| formula | case | theory | remark | transition level above valence band of amorphous Si3N4 (0/-2) [eV] | transition level below conduction band of amorphous Si3N4 (0/-2) [eV] | transition level above valence band of amorphous SiO2 (0/-2) [eV] | transition level below conduction band of amorphous SiO2 (0/-2) [eV] |
|---|---|---|---|---|---|---|---|
| W_Si in the vicinity of the SiO2/Si3N4 heterointerface | 1.2 Å into the amorphous SiO2 from interface 2, at a site bonded to 1 N + 3 O | HSE06 hybrid DFT | one site in one model; includes a wider rearrangement of the stack; not converged with the cell's size; this method missed its lab check | 3.48 | 0.96 | 5.82 | 1.66 |